With r2SCAN+rVV10, we obtain for a Si dangling bond (three C back bonds) near the interface of SiO2 with the polar faces of 4H-SiC (0.8 Å into the 4H-SiC from interface 1, the Si face, (0001), of 4H-SiC against SiO2, total charge 0, reaction: Si• + HF → Si-F + H) (remark: one path at one site in one model; not checked against measurements) a ΔE of reaction, isolated reactants to isolated products of -0.16 eV.

With HISS, we obtain for a Si dangling bond (backed by three Si, a centre of the Pb family) near the interface of Si(001)/SiO2 interface, model 4 (1.3 Å into the Si from interface 1, total charge 0, reaction: Si• + H2 → Si-H + H) (remark: one path at one site in one model; the same calculation in HSE06 missed its lab check) a ΔE of reaction, isolated reactants to isolated products of 1.04 eV.